DFT results

Q: What does optB88-vdW//rev-vdW-DF2 give for Ru(dmpd) adsorbed on Ru(0001) (dmpd: 2,4-dimethylpentadienyl) (remark: the same calculation in rev-vdW-DF2 missed its lab check)?
A: The formation energy (against Ru(s), CH4(g) and H2(g)) is 5.64 eV.

Q: What does ωB97X-D3(BJ) give for gaseous Nb(HCOO)Cl4?
A: The dipole moment is 1.44 D.

Task: estimate the PBEsol result for the Σ25 (534)[11-2] symmetric tilt grain boundary in diamond-cubic Si (remark: from thin grains and few k-points, so it can be tenths of an eV off).
Answer: highest occupied level relative to the bulk valence band maximum 0.00 eV and lowest empty level relative to the bulk conduction band minimum 0.21 eV

Q: What does rev-vdW-DF2 give for the bond scission of adsorbed SiH$_3$Br that gives SiH$_2$Br* and H* on tungsten (110) (remark: not checked against measurements)?
A: The reaction energy (each species adsorbed separately) is -0.40 eV.

Task: estimate the PBE0-D3(BJ)//ωB97X-D3(BJ) result for dissociative ionization of gaseous IrF$_5$ into IrF$_4$ + F⁺ + 2 e⁻ by electron impact (remark: not checked against measurements; includes a large, rough spin-orbit shift).
Answer: thermochemical threshold energy at 0 K 19.36 eV

Task: estimate the HSE06-D3(BJ)//r²SCAN+rVV10 result for the reaction O-H* + SiMe2(tBu)(NMe2) → O-SiMe2(tBu)* + HNMe2 (SiMe2(tBu)(NMe2) = (tert-butyl)(dimethylamino)dimethylsilane) on model SiOCH: methylated a-SiO$_2$, 2.8 Si-CH$_3$ nm⁻², 1.4 OH nm⁻² (1.45 nm² of surface per supercell) (remark: not checked against measurements; one patch of a glass that a learned potential made; the slab may have a lower form).
Answer: reaction energy (from the separated reactants to the adsorbed products) -1.58 eV, reaction energy (from the separated reactants to the separated products) -1.13 eV and desorption energy of the gaseous product 0.45 eV

Task: estimate the rev-vdW-DF2 result for the reaction Ni(acac)* + O* → Ni* + CH3C(O)2CHC(CH3)O* on Ni(111) (acac: acetylacetonate) (remark: this method missed its lab check; only an estimate, as no saddle converged).
Answer: activation barrier from the separately adsorbed reactants 1.79 eV

Q: What does PBEsol (partly with r²SCAN force constants) + T-matrix give for the Zn interstitial (Zn$_{i}$) in 3C-silicon carbide (defect charge of +2) (remark: not checked against measurements; the defect's scattering is probably a little low; a weak resonance can come from the cell's size)?
A: The resonant phonon-scattering frequency is 5.0 THz.

Q: What does r²SCAN+rVV10 give for a Ga atom (bonded to 3 C, and to O of the surface) of intact adsorbed GaMe3 on am-Al$_2$O$_3$ with a surface F concentration of 7.2 at./nm² (surface coverage 0.90 nm⁻²) (remark: one small patch, and a learned potential made the glass; the surface is metastable, as it has a lower form; at best metastable, as a reacted form is lower; a bond of the surface opens)?
A: The shortest bond length Ga-C is 1.93 Å, the longest bond length Ga-C is 2.20 Å, the bond length Ga-O (to the surface) is 2.16 Å and the height above the adsorbate-free surface's top heavy atom is 0.1 Å.

Task: estimate the rev-vdW-DF2 result for CH2CC adsorbed on Si-terminated Mo5Si3(110).
Answer: shortest bond from adsorbate C to surface Si 1.79 Å, shortest bond from adsorbate C to surface Mo 2.16 Å, longest C-C bond length within the adsorbate 1.40 Å and C-H bond length within the adsorbate 1.09 Å

Task: estimate the r²SCAN with HSE06 band edges result for a Pt dopant on a Si site (Pt$_{Si}$) in GeSi$_3$ (P-4m2) (chemically ordered alloy, 1c position with a first shell of 4 Si at a mean radius of 2.36 Å) (remark: unreliable, as a larger cell changes the relaxation energy greatly; this method missed its lab check on levels).
Answer: relaxation energy (electron capture at charge +1) 0.19 eV and mean phonon energy (electron capture at charge +1) 30 meV

Q: What does scalar-relativistic Hartree-Fock give for a pair of neutral Ar and Rh atoms in vacuum (spin-polarized (unrestricted), lowest state found) (remark: unlike r2SCAN's)?
A: The net number of unpaired spins (0.25 Å apart) is 1, the net number of unpaired spins (0.35 Å apart) is 1, the net number of unpaired spins (2 Å apart) is 3, the net number of unpaired spins (2.2 Å apart) is 3 and the net number of unpaired spins (2.4 Å apart) is 3.

Q: What does LAK ΔSCF on r²SCAN geometries give for an In atom (with a share of the trapped electrons; neighbours O at 2.09, 2.20, 2.37 and 2.59 Å; nearest metal Ga at 2.75 Å; 2.71 Å from the defect) at interstitial H (charge -1; as a hydroxyl; nearest metals Zn at 2.2 Å, In at 2.6 Å, Ga at 2.6 Å, In at 2.7 Å and In at 2.8 Å) in melt-quenched amorphous InGaZnO$_4$ (quench rate 3 K/ps) (remark: not checked against measurements; a learned potential made the glass; metals trap two of the electrons, and in HSE06 such forms are almost never as stable as charge +1; includes a lasting rearrangement of the glass; without the cell's charged background, about 0.2 eV higher per unit of positive charge)?
A: The core-level In 3d binding-energy shift (relative to its element's mean in the defect-free film) is -0.42 eV.

Q: What does harmonic transition-state theory on optB88-vdW//rev-vdW-DF2 give for the reaction AlH(CH3)F* → AlH(CH3)* + F* on Al-terminated RuAl(100) (remark: the same calculation in rev-vdW-DF2 missed its lab check on barriers)?
A: The log10 of the forward rate constant in s⁻¹ (200 °C) is 2.5, the log10 of the forward rate constant in s⁻¹ (300 °C) is 4.4, the log10 of the forward rate constant in s⁻¹ (400 °C) is 5.8, the log10 of the backward rate constant in s⁻¹ (300 °C, per site at unit coverages) is 10.1 and the log10 of the reaction probability per collision from the gas (300 °C) is 0.0.

Task: estimate the r²SCAN with HSE06 band edges result for a Mo dopant on a Ga site (Mo$_{Ga}$) in gallium(III) arsenide (remark: a charge may not be stable; such peaks were too low in GaN).
Answer: emission peak if radiative (hole capture at charge 0) 0.74 eV

Q: What does binary-encounter-Bethe (BEB) theory on Hartree-Fock orbitals with an ωB97M-V threshold give for gaseous S(OH)2 (name: dihydroxosulfur) (remark: not checked against measurements)?
A: The electron-impact ionization rate coefficient (Maxwellian electrons, kT = 2 eV) is 2e-16 m³/s, the electron-impact ionization rate coefficient (Maxwellian electrons, kT = 3 eV) is 1.4e-15 m³/s, the electron-impact ionization rate coefficient (Maxwellian electrons, kT = 5 eV) is 8.5e-15 m³/s and the electron-impact ionization rate coefficient (Maxwellian electrons, kT = 10 eV) is 4.3e-14 m³/s.

Q: What does r²SCAN give for interfacial Cl in the Cu(111)/Ti-TiN(111) coincidence interface (Ti-terminated TiN) (1 solute per 0.66 nm², 4:3 surface unit cell match, twist angle 30°, TiN strain -2.4% and -2.4%) (remark: this method missed its lab check; an idealized interface, with no sites tried inside the TiN; the conductor would break within itself first)?
A: The Rice-Wang change in the work of separation per solute atom (negative if embrittling) (solute on the Cu fracture surface) is -2.75 eV and the change in the work of separation per area (solute on the Cu fracture surface) is -0.66 J/m².

Task: estimate the RPBE//rev-vdW-DF2 result for dissociation of adsorbed SiFI into adsorbed SiI and an adsorbed F atom on Si-terminated IrSi(011) (axes b < a < c).
Answer: activation barrier from the adsorbed reactant 0.50 eV

Task: estimate the r²SCAN+rVV10 result for Cs adatom on free-standing 1L 1H-MoS$_2$ with one top-face S atom exchanged for O (TS for passing through the sheet).
Answer: shortest Cs-S distance 2.77 Å and deformation energy of the sheet 9.41 eV

Q: What does r²SCAN+rVV10 give for wurtzite AlN co-doped with Sr (8.33% of cation sites) and Hf (8.33% of cation sites) (cell and ions relaxed to zero stress, one Al$_{40}$Sr$_4$Hf$_4$N$_{48}$ SQS cell, single ferroelectric domain)?
A: The clamped-ion piezoelectric constant e33 is -0.49 C/m², the internal-strain part of the piezoelectric constant e33 is 1.97 C/m² and the clamped-ion elastic constant C33 is 419 GPa.

Q: What does rev-vdW-DF2 give for an isolated Pt adatom on the clean (001) surface of tetragonal β-Mo$_2$N-type W$_2$N (remark: the same calculation in r2SCAN+rVV10 missed its lab check on metal adatoms; the surface is metastable, as it has a lower form)?
A: The adsorption energy from the free atom (negative if bound) is -6.485 eV.

Task: estimate the r²SCAN result for wurtzite Al$_{0.67}$Sc$_{0.33}$N alloyed with B at 16.7% of the cation sites ((0001) epitaxial film, biaxial strain of -3%, alloy modelled by one Al$_{24}$Sc$_{16}$B$_8$N$_{48}$ SQS, spatially uniform P reversal passing through hexagonal BN-like layers).
Answer: spontaneous polarization (half the charge switched along c) 119.2 μC/cm²

Task: estimate the CCSD(T)//ωB97X-D3(BJ) result for the gas-phase dissociative electron attachment e⁻ + SiH3OO → O2 + SiH3⁻ (parent molecule: silylperoxyl radical) (remark: not checked against measurements).
Answer: thermochemical threshold energy at 0 K 0.72 eV

Task: estimate the PBE0-D3(BJ)//ωB97X-D3(BJ) result for the gas-phase dissociation AsH2(NHMe) → AsH(NHMe) + H (remark: not checked against measurements).
Answer: bond dissociation energy at 0 K 2.78 eV